{"formula": "ordered TaW0.5Mo0.5N2", "sg": "No. 187", "case": "neutral Ta-on-W antisite, vs. pure elements, 32 atoms/cell", "xc": "SevenNet-0 (machine-learned potential)", "defect formation enthalpy ΔHf [eV]": -1.47}
{"formula": "ordered In0.6Ga0.4P0.6As0.4", "sg": "No. 160", "case": "(11-20) slab, thickness t = 8.2 Å", "xc": "DFT-PBEsol", "electron affinity (EA) [eV]": 3.99}
{"formula": "θ-Al2Cu", "case": "neutral Cu vacancy, 24-atom host supercell, Cu-rich regime", "xc": "SevenNet-l3i5 (machine-learned potential)", "defect formation enthalpy ΔHf [eV]": 0.97}
{"formula": "MgAg", "sg": "R-3m", "xc": "BLYP", "mean density of states in a window of roughly ±0.2 eV centred on EF [states/eV per atom]": 0.303}